Computed values

crystal & symmetry & method & refractive index at 589 nm nearly normal to the ab plane & refractive index at 589 nm for light polarized at 9° to a & refractive index n along [010] at λ = 589 nm \\
\hline
RbBiIF3 & C2/m & r²SCAN shifted to the HSE06 gap + SOC & 1.97 & 2.04 & 2.13 \\